Computed values

amorphous In-Zn oxide (In:Zn = 2:1), O atom (bonded to 4 In; 2.98 Å from the defect) at interstitial H (charge -1; as H on metal; nearest metals In at 1.9 Å, In at 2.0 Å, Zn at 2.9 Å, In at 3.1 Å and In at 3.1 Å) | LAK on r2SCAN geometries (remark: such values missed their lab check; a learned potential made the glass; usually not the lowest form at this charge; the sign means little, as η is near 1) | ¹⁷O quadrupolar coupling constant C_Q -1.66 MHz
amorphous InGaZnO4 (cooled at 3 K/ps), O atom (bonded to 2 In and 1 Ga; 3.90 Å from the defect) at interstitial H (charge -1; as H on metal; nearest metals In at 1.8 Å, Zn at 2.5 Å, Ga at 2.9 Å, In at 3.1 Å and Ga at 3.1 Å) | HSE06 on r2SCAN geometries (remark: such values missed their lab check; a learned potential made the glass; usually not the lowest form at this charge; includes a lasting rearrangement of the glass) | ¹⁷O quadrupolar coupling constant C_Q 4.35 MHz
amorphous multicomponent oxide with In, Ga and Zn cations in a mole ratio of 2:1:3, O atom (bonded to 2 In, 1 Ga and 1 Zn; 2.95 Å from the defect) at interstitial H (charge +1; as a hydroxyl; nearest metals Zn at 2.3 Å, Ga at 2.5 Å, Ga at 2.6 Å, In at 2.6 Å and In at 2.9 Å) | DFT-r2SCAN (remark: such values missed their lab check; a learned potential made the glass) | ¹⁷O quadrupolar coupling constant C_Q 0.96 MHz | electric field gradient asymmetry parameter 0.31
amorphous In-Zn-O with In:Zn = 1:2, O atom (bonded to 3 In and 1 Zn; 3.21 Å from the defect) at an O vacancy holding one H (charge +1; as H on metal; the missing O was bonded to 2 In and 2 Zn; nearest metals Zn at 1.9 Å, In at 2.3 Å, Zn at 2.6 Å, In at 2.7 Å and Zn at 3.1 Å) | DFT-r2SCAN (remark: such values missed their lab check; a learned potential made the glass; the sign means little, as η is near 1) | ¹⁷O quadrupolar coupling constant C_Q -2.00 MHz | electric field gradient asymmetry parameter 0.94
amorphous multicomponent oxide with In, Ga and Zn cations in a mole ratio of 1:4:1, O atom (bonded to 3 Ga; 3.08 Å from the defect) at interstitial H (charge -1; as H on metal; nearest metals Zn at 1.6 Å, Ga at 1.8 Å, Ga at 2.4 Å, Ga at 2.8 Å and Ga at 2.9 Å) | HSE06 on r2SCAN geometries (remark: such values missed their lab check; a learned potential made the glass; usually not the lowest form at this charge; includes a lasting rearrangement of the glass) | ¹⁷O quadrupolar coupling constant C_Q 6.49 MHz
amorphous In-Ga oxide (In:Ga = 1:1), O atom (neighbours Ga at 1.91 Å (which has 4 O), Ga at 1.95 Å (4 O), Ga at 2.05 Å (5 O), Ga at 2.23 Å (5 O); 2.84 Å from the defect) at an O vacancy with one H 2.1 Å away (charge -1; as H on metal; the missing O was bonded to 3 Ga; the metals nearest to the vacant site are Ga at 1.7 Å, In at 1.7 Å, Ga at 2.7 Å, Ga at 3.3 Å and Ga at 3.4 Å) | LAK on r2SCAN geometries (remark: such values missed their lab check; a learned potential made the glass; metals trap two of the electrons, and in HSE06 such forms are almost never as stable as charge +1; includes a lasting rearrangement of the glass) | ¹⁷O quadrupolar coupling constant C_Q 3.41 MHz | electric field gradient asymmetry parameter 0.65
amorphous Ga-Zn-O with Ga:Zn = 5:1, O atom (bonded to 3 Ga at 1.83 to 1.98 Å), quenched structure 6, no defects | DFT-r2SCAN (remark: such values missed their lab check; a learned potential made the glass) | ¹⁷O quadrupolar coupling constant C_Q 4.66 MHz | electric field gradient asymmetry parameter 0.50
amorphous In-Zn-O with In:Zn = 5:1, O atom (bonded to 4 In at 2.12 to 2.31 Å), quenched structure 7, no defects | HSE06 on r2SCAN geometries (remark: such values missed their lab check; a learned potential made the glass) | ¹⁷O quadrupolar coupling constant C_Q 3.06 MHz